r2SCAN+rVV10 predicts that an unsupported 6-cation-layer HfO2 (001) slab cleaved from the tetragonal P42/nmc phase (indexed on a 3.6 × 3.6 × 5.2 Å cell, with 1 NH3 taken up on each face per 25 Å² cell) (remark: not checked against measurements; the film left that phase as it relaxed, and what it became depends on the search; sensitive to the arrangement of H; the k-mesh can miss a band edge) has an E_vac − E_VBM averaged over both surfaces of 5.97 eV, an electron affinity referenced to the mean vacuum level of the two surfaces of 1.77 eV and a calculated band gap (counting any surface states) of 4.20 eV.
HSE06 on r2SCAN+rVV10 geometries predicts that an unsupported 6-cation-layer ZrO2 (100) slab cleaved from the antipolar Pbca phase (indexed on a 10.1 × 5.3 × 5.1 Å cell, with 2 H2O taken up on each face per 27 Å² cell) (remark: not checked against measurements; sensitive to the arrangement of H; the k-mesh can miss a band edge) has an E_vac − E_VBM averaged over both surfaces of 8.13 eV, an electron affinity referenced to the mean vacuum level of the two surfaces of 2.51 eV and a calculated band gap (counting any surface states) of 5.61 eV.
one-shot HSE06 on r2SCAN+rVV10 orbitals and geometries predicts that an unsupported 5-cation-layer Hf0.5Zr0.5O2 (101) slab cleaved from the tetragonal P42/nmc phase (indexed on a 3.6 × 3.6 × 5.2 Å cell, Hf and Zr in alternate planes, with 1 × (O replaced by 2 Cl) on each face per 45 Å² cell) (remark: this method missed its lab check; the k-mesh can miss a band edge) has an ionisation potential from the bulk valence band maximum averaged over the two faces of 9.43 eV.